Calculated properties

BLYP predicts that the (010) surface of GeSiP2 in Cm (8.6 Å film) has a calculated E_gap of 0.0 eV.

GW (G0W0@PBE) gives WO3 in No. 129 a calculated E_gap of 1.2 eV. In experiments on WO3 (monoclinic, P21/c), the band gap is 2.8 eV.

WC predicts that a two-dimensional structure of Al2TeSe has a calculated E_gap of 1.5 eV.

rev-vdW-DF2 gives ZnTiAs2S8 in No. 5 a calculated E_gap of 0.3 eV.